LAK with a full core hole on r2SCAN geometries gives an O atom (neighbours Ga at 2.02 Å (which has 5 O), Ga at 2.08 Å (4 O), In at 2.14 Å (4 O), In at 2.24 Å (5 O)) in amorphous InGaZnO4 of low density (5.24 g/cm³) (defect-free, quenched sample 3, 1 eV broadening, energy scale calibrated to ZnO's measured peak) (remark: such values missed their lab check; a learned potential made the glass) an O K-edge XANES onset energy at σ = 0.25 Mb of 531.27 eV, a centre of gravity of the oxygen K-edge X-ray absorption spectrum over 528–548 eV of 538.25 eV, an energy of the 1st of 4 peaks in the oxygen K-edge X-ray absorption spectrum of 536.0 eV, an O K-edge XAS peak position (peak 2 of 4) of 538.2 eV, an O K-edge photoabsorption peak location (no. 3 of 4) of 541.1 eV and an energy of the 4th of 4 peaks in the oxygen K-edge X-ray absorption spectrum of 545.3 eV.